[DFT (r2SCAN)] NbHfN (No. 129): elastic constant C33 = 407.7 GPa, elastic constant C44 = 117.4 GPa, Drude plasma energy (mean over directions) = 4.565 eV, Drude plasma energy (in the basal plane) = 4.707 eV, Drude plasma energy (along c) = 4.266 eV, resistivity times mean free path, ρλ (mean over directions) = 12.44 10⁻¹⁶ Ω m²
[DFT (PBEsol)] 2H-silver gallium oxide: elastic constant C33 = 438.0 GPa, elastic constant C44 = 16.39 GPa, Poisson's ratio (Hill average) = 0.357
[DFT (PBEsol)] In₂NAs (No. 115): elastic constant C33 = 105.0 GPa, elastic constant C44 = 33.87 GPa, Poisson's ratio (Hill average) = 0.355, Vickers hardness (empirical estimate) = 4.011 GPa, longitudinal speed of sound in a polycrystal = 4.350 km/s, transverse speed of sound in a polycrystal = 2.061 km/s
[DFT (PBEsol)] Al₅Mo (No. 182): elastic constant C33 = 284.5 GPa, elastic constant C44 = 108.2 GPa, Poisson's ratio (Hill average) = 0.188, longitudinal speed of sound in a polycrystal = 7.863 km/s, transverse speed of sound in a polycrystal = 4.873 km/s, elastic Debye temperature = 646.3 K
[DFT (PBEsol)] WNb₂CN₂ (No. 156): elastic constant C33 = 822.8 GPa, elastic constant C44 = 247.2 GPa, Drude plasma energy (mean over directions) = 1.987 eV, Drude plasma energy (in the basal plane) = 2.277 eV, Drude plasma energy (along c) = 1.214 eV, resistivity times mean free path, ρλ (mean over directions) = 38.19 10⁻¹⁶ Ω m²
[DFT (PBEsol)] Cd₂SeTe (No. 115): elastic constant C33 = 56.30 GPa, elastic constant C44 = 20.22 GPa, Poisson's ratio (Hill average) = 0.358, longitudinal speed of sound in a polycrystal = 3.382 km/s, transverse speed of sound in a polycrystal = 1.589 km/s, elastic Debye temperature = 169.3 K
[DFT (PBEsol)] AlGa₂Sb₃ (No. 156): elastic constant C33 = 104.2 GPa, elastic constant C44 = 26.79 GPa, Poisson's ratio (Hill average) = 0.258, Vickers hardness (empirical estimate) = 4.591 GPa, longitudinal speed of sound in a polycrystal = 4.273 km/s, transverse speed of sound in a polycrystal = 2.440 km/s
[DFT (PBEsol)] Cd₂MgTe₃ (No. 156): elastic constant C33 = 63.51 GPa, elastic constant C44 = 11.44 GPa, Poisson's ratio (Hill average) = 0.350, longitudinal speed of sound in a polycrystal = 3.340 km/s, transverse speed of sound in a polycrystal = 1.604 km/s, elastic Debye temperature = 165.8 K
[DFT (PBEsol)] ZnCdSSe (No. 156): elastic constant C33 = 113.5 GPa, elastic constant C44 = 17.72 GPa, Poisson's ratio (Hill average) = 0.348, longitudinal speed of sound in a polycrystal = 4.234 km/s, transverse speed of sound in a polycrystal = 2.046 km/s, elastic Debye temperature = 238.9 K
[DFT (PBEsol)] RbYS2 (R-3m), +1.6% biaxial strain in the (0001) plane: elastic constant C33 = 76.05 GPa, elastic constant C44 = 27.13 GPa, energy relative to the unstrained cell = 3.998 meV/atom, mean in-plane stress, positive in tension = 1.505 GPa, Poisson's ratio (Hill average) = 0.234, longitudinal speed of sound in a polycrystal = 4.664 km/s
[DFT (PBEsol)] AlInN₂ (No. 160), +1% biaxial strain in the (0001) plane: elastic constant C33 = 328.0 GPa, elastic constant C44 = 62.86 GPa, energy relative to the unstrained cell = 2.425 meV/atom, mean in-plane stress, positive in tension = 3.243 GPa, Poisson's ratio (Hill average) = 0.291, longitudinal speed of sound in a polycrystal = 6.832 km/s
[DFT (r2SCAN)] W3Re2 (R-3m): elastic constant C33 = 600.1 GPa, elastic constant C44 = 164.2 GPa, Drude plasma energy (mean over directions) = 7.877 eV, Drude plasma energy (in the basal plane) = 8.030 eV, Drude plasma energy (along c) = 7.562 eV, resistivity times mean free path, ρλ (mean over directions) = 6.319 10⁻¹⁶ Ω m²
[DFT (PBEsol)] AlGaN2 (R-3m): elastic constant C33 = 591.0 GPa, elastic constant C44 = 148.5 GPa, Poisson's ratio (Hill average) = 0.209, longitudinal speed of sound in a polycrystal = 9.136 km/s, transverse speed of sound in a polycrystal = 5.543 km/s, elastic Debye temperature = 882.0 K
[DFT (PBEsol)] YKS₂ (No. 166): elastic constant C33 = 76.77 GPa, elastic constant C44 = 28.55 GPa, Poisson's ratio (Hill average) = 0.236, longitudinal speed of sound in a polycrystal = 5.221 km/s, transverse speed of sound in a polycrystal = 3.070 km/s, elastic Debye temperature = 346.3 K
[DFT (PBEsol)] VNb₂CN₂ (No. 107): elastic constant C33 = 686.7 GPa, elastic constant C44 = 106.2 GPa, Drude plasma energy (mean over directions) = 6.920 eV, Drude plasma energy (in the basal plane) = 7.577 eV, Drude plasma energy (along c) = 5.370 eV, resistivity times mean free path, ρλ (mean over directions) = 5.459 10⁻¹⁶ Ω m²
[DFT (PBEsol)] silicon carbide (SiC) (No. 156): elastic constant C33 = 501.7 GPa, elastic constant C44 = 129.5 GPa, Poisson's ratio (Hill average) = 0.181, longitudinal speed of sound in a polycrystal = 11.76 km/s, transverse speed of sound in a polycrystal = 7.340 km/s, elastic Debye temperature = 1092 K; vs experiment: SiC (phase not stated): longitudinal speed of sound = 11.99 km/s (ceramic, armour-grade tile, density 3.152 g/cm3, ultrasonic), transverse speed of sound = 7.49 km/s, Debye temperature = 1200 K (298 K); SiC (α, P63mc): Poisson's ratio = 0.16 (ceramic, 1% voids, 3.177 g/cm3)